DFT results

Crystal  Symmetry  Case  Theory  Result
ZnCr2O4  Fd-3m  at 300 K  r²SCAN+U  median free path (heat carriers) 240 nm; median speed (heat carriers) 3.7 km/s; median lifetime (heat carriers) 53 ps
molybdenum trioxide  P6<sub>3</sub>/m  -  r²SCAN  highest polar longitudinal frequency 1053 cm-1